DFT results

acetylacetone (enol) adsorbed on Si(100)-(2×1), with one OH and one H on each dimer, and every OH on the same side of the row, coverage 0.85 per nm², intact by r2SCAN+rVV10 (remark: at best metastable, as a reacted form is lower in r2SCAN+rVV10) -> Q_Bader(adsorbate), net 0.03 e, VL shift upon adsorption -0.52 eV
free pair of neutral helium and calcium atoms, zero of energy at infinitely separated atoms, lowest electronic state obtained by scalar-relativistic PBE0 (remark: not checked against measurements) -> potential energy of interaction with the atoms 0.25 Å apart 681.0 eV, potential energy of interaction with the atoms 0.3 Å apart 472.3 eV, potential energy of interaction with the atoms 0.35 Å apart 334.8 eV, potential energy of interaction with the atoms 0.4 Å apart 241.9 eV, potential energy of interaction with the atoms 0.45 Å apart 178.4 eV, potential energy of interaction with the atoms 0.5 Å apart 134.5 eV
alpha-quartz SiO2 (space group P3221), F on O's site next to Ge on Si's site, charge 0, spin 1/2, about C1 symmetry, nucleus: Ge with 3 O at 1.75 to 1.77 Å, part of the defect and with the most spin by r2SCAN on HSE06 geometries -> ⁷³Ge quadrupolar coupling constant -8.77 MHz, Voronoi atomic spin population ρ 0.529 electrons
amorphous InGaZnO4 (cooled at 270 K/ps), H atom (of a hydroxyl; nearest O at 0.967 and 2.60 Å; its O has Ga at 1.86 Å (which has 4 O), In at 2.20 Å (5 O)) at interstitial H (charge -1; as a hydroxyl; nearest metals Ga at 2.5 Å, In at 2.7 Å, Zn at 3.0 Å, In at 3.4 Å and In at 3.5 Å) by HSE06 on r2SCAN geometries (remark: such values missed their lab check, which had only other elements; a learned potential made the glass; it may ionize in a larger cell; metals trap two of the electrons, and in HSE06 such forms are almost never as stable as charge +1) -> ²H QCC (C_Q) 0.298 MHz, EFG asymmetry parameter η 0.07
Sb-substituted wurtzite GaN (4.17% cation-site substitution), zero external stress, random alloy modelled by one Ga46Sb2N48 SQS by r2SCAN+rVV10 -> average effective coordination number of Ga 4.0, mean bond distance of Ga to its bonded neighbours 1.950 angstrom, average effective coordination number of Sb 3.1, mean bond distance of Sb to its bonded neighbours 2.120 angstrom, average effective coordination number of N 3.9, mean bond distance of N to its bonded neighbours 1.953 angstrom
reaction MoCpN(CO)* → MoCp(CO)* + N* on Mo(110) by r2SCAN+rVV10//rev-vdW-DF2 (remark: the same calculation in rev-vdW-DF2 missed its lab check) -> forward activation barrier from the adsorbed reactant 0.84 eV
indium phosphide (space group F-43m), pulled along [100] under a steady isostatic pressure of 4 GPa, otherwise free to deform, stress and strain zeroed after pressurization by DFT (r2SCAN) -> minimum acoustic wave modulus ρv_min² (20% strain in tension) 2.4 GPa, minimum acoustic wave modulus ρv_min² (25% strain in tension) -0.4 GPa
4H-SiC:As (P63mc, 0.781% of C sites, [As] = 3.8×10²⁰ cm⁻³), neutral dopant in a periodic supercell, hexagonal site with 4 Si neighbors, undoped r2SCAN lattice parameters, 3m site symmetry, without SOC by DFT (r2SCAN) (remark: not checked against measurements; another form is close in energy, and other methods may prefer it) -> dopant-induced shift of the lowest CBM sublevel -0.166 eV, spectral weight of the lowest level of the split conduction band edge 26 %, ΔEC on doping, 2nd-lowest sublevel of the split edge -0.006 eV, CB-edge spectral weight in the 2nd-lowest split level 71 %
the reaction Co(iPr-amd)* → Co(CH3CH(CH3)NC(CH3)NC(CH3)CH3)* + H* on Co/Si-terminated CoSi(100), iPr-amd: N,N'-diisopropylacetamidinate by RPBE//rev-vdW-DF2 (remark: this method puts whole depositions too far uphill) -> ΔrE for separately adsorbed species 0.17 eV
reaction Ir(acac)* + H* → Ir* + Hacac* on Si-terminated IrSi(011) (axes b < a < c), Hacac: acetylacetone (enol), acac: acetylacetonate by harmonic transition-state theory on r2SCAN+rVV10//rev-vdW-DF2 (remark: the same calculation in rev-vdW-DF2 missed its lab check on barriers) -> 200 °C forward rate constant per site at unit coverages, log10(k/s⁻¹) -5.3, 300 °C forward rate constant per site at unit coverages, log10(k/s⁻¹) -2.1, 400 °C forward rate constant per site at unit coverages, log10(k/s⁻¹) 0.2, log10 of the reverse rate coefficient in s⁻¹ per surface site at 300 °C, for unit coverages of the reacting species 6.4
breaking of the Si-O bond of Si(OH)F2-OH with H3PO4 as the aqueous etchant, explicit solvation by 3 further H2O, 1 mol dm⁻³ etchant, by an associative mechanism by ωB97M-V/C-PCM//B3LYP-D4 (remark: this method missed its lab check) -> ΔG of the product complex vs. separated reactants (25 °C) 13.2 kJ/mol
amorphous indium gallium zinc oxide with an atomic ratio of In:Ga:Zn = 1:3:2, O atom (bonded to 1 In, 2 Ga and 1 Zn at 1.92 to 2.17 Å), melt-quench model no. 4, without defects by r2SCAN with semicore states (remark: such values missed their lab check; a learned potential made the glass) -> oxygen-17 quadrupolar coupling C_Q -3.92 MHz